Computed values

CCSD(T)-corrected RPA+rSE//r²SCAN+rVV10 run on aniline adsorbed on α-cristobalite SiO2(101) with 4.9 single silanols per nm², molecular adsorption, coverage 0.61 nm⁻² (remark: this method missed its lab check) finished: adsorption energy (negative if bound) = -0.79 eV
PBEsol + dilute-defect thermodynamics run on Pt2Al3 (P-3m1), Pt vacancy (remark: the same calculation in r2SCAN missed its lab check on diffusion in compounds) finished: effective (Arrhenius) formation energy at 300 °C (stoichiometric crystal) = 1.52 eV, effective (Arrhenius) formation energy at 300 °C (0.2 at.% excess Al) = 0.51 eV, effective (Arrhenius) formation energy at 300 °C (0.2 at.% excess Pt) = 2.73 eV